Calculated properties

compound & space group & system & theory & result \\
\hline
Hf$_2$TiVN$_4$ & P2/m & -1.6% biaxial strain in the (001) plane & GGA-PBE & longest distance from Hf to its first shell of neighbours 2.214 Å; strain normal to the (001) plane 1.129 % \\
ordered Hf$_{0.5}$Ti$_{0.5}$O$_2$ & Pc & -1.6% biaxial strain in the (001) plane & GGA-PBEsol & longest distance from Hf to its first shell of neighbours 2.256 Å; strain normal to the (001) plane 1.555 % \\
HfPtSi & Pnma & +3.6% biaxial strain in the (001) plane & GGA-PBEsol & longest distance from Hf to its first shell of neighbours 3.532 Å; strain normal to the (001) plane -2.380 % \\
HfTa3Si4 & Pmm2 & at 5 GPa & GGA-PBE & longest distance from Hf to its first shell of neighbours 2.948 Å; change in volume -2.965 % \\
HfTaNbN3 & Imm2 & at 16 GPa & GGA-PBEsol & longest distance from Hf to its first shell of neighbours 2.171 Å; change in volume -4.583 % \\
Hf$_6$ZrN$_7$ & C2/m & +0.8% biaxial strain in the (001) plane & r²SCAN & longest distance from Hf to its first shell of neighbours 2.282 Å; strain normal to the (001) plane -0.546 % \\
HfS$_3$ & P2$_1$/m & -1% uniaxial strain along [001] & PBE+D3(BJ) & longest distance from Hf to its first shell of neighbours 2.679 Å; mean transverse strain 0.130 % \\
HfZr$_4$V$_2$N$_7$ & Cm & -1% biaxial strain in the (001) plane & GGA-PBEsol & longest distance from Hf to its first shell of neighbours 2.321 Å; strain normal to the (001) plane 0.649 % \\
Pb$_3$HfTi$_2$O$_9$ & Cmmm & at 2 GPa & DFT-LDA & longest distance from Hf to its first shell of neighbours 2.045 Å; change in volume -1.019 % \\
Hf$_2$ZrS$_6$ & C2/m & -1% biaxial strain in the (001) plane & PBE+D3(BJ) & longest distance from Hf to its first shell of neighbours 2.530 Å; strain normal to the (001) plane 0.368 % \\
HfNb$_4$N$_5$ & Immm & at 10 GPa & GGA-PBEsol & longest distance from Hf to its first shell of neighbours 2.162 Å; change in volume -2.910 % \\
ordered Hf$_{0.25}$Ti$_{0.75}$O$_2$ & P2/m & -1% biaxial strain in the (001) plane & GGA-PBEsol & longest distance from Hf to its first shell of neighbours 2.083 Å; strain normal to the (001) plane 1.257 % \\
HfZr$_2$TiO$_8$ & C222 & -2% uniaxial strain along [100] & r²SCAN & longest distance from Hf to its first shell of neighbours 2.080 Å; mean transverse strain 0.838 % \\
Hf3N2O3 & Cmcm & - & GGA-PBE & longest distance from Hf to its first shell of neighbours 2.320 Å \\
HfVNb$_2$N$_4$ & P2/m & -0.8% biaxial strain in the (100) plane & DFT-LDA & longest distance from Hf to its first shell of neighbours 2.161 Å; strain normal to the (100) plane 0.888 % \\
Hf$_2$WVO$_8$ & Cmmm & +2% biaxial strain in the (100) plane & r²SCAN & longest distance from Hf to its first shell of neighbours 2.147 Å; strain normal to the (100) plane -0.722 % \\
HfTa$_2$Nb$_2$C$_5$ & Imm2 & +2% biaxial strain in the (001) plane & GGA-PBE & longest distance from Hf to its first shell of neighbours 2.299 Å; strain normal to the (001) plane -1.105 % \\
Hf5N5O2 & C2/m & +1.6% biaxial strain in the (001) plane & GGA-PBE & longest distance from Hf to its first shell of neighbours 2.360 Å; strain normal to the (001) plane -1.066 % \\
monoclinic HfO$_2$ & - & - & GGA-PBE & longest distance from Hf to its first shell of neighbours 2.261 Å \\
ordered Hf$_{0.25}$Zr$_{0.75}$O$_2$ & Pmm2 & - & GGA-PBE & longest distance from Hf to its first shell of neighbours 2.072 Å \\
Hf$_3$MoN$_2$ & Amm2 & +2.4% uniaxial strain along [001] & GGA-PBE & longest distance from Hf to its first shell of neighbours 2.243 Å; mean transverse strain -0.559 % \\
Hf$_2$ZrTiO$_8$ & Pm & +1.5% biaxial strain in the (001) plane & GGA-PBEsol & longest distance from Hf to its first shell of neighbours 2.341 Å; strain normal to the (001) plane -1.724 % \\
Hf$_2$Zr$_3$MoN$_6$ & Cm & -2.25% biaxial strain in the (100) plane & GGA-PBE & longest distance from Hf to its first shell of neighbours 2.343 Å; strain normal to the (100) plane 1.926 % \\
ordered Hf$_{0.5}$Zr$_{0.5}$O$_2$ & P2$_1$/m & -0.5% uniaxial strain along [100] & GGA-PBEsol & longest distance from Hf to its first shell of neighbours 2.065 Å; mean transverse strain 0.056 % \\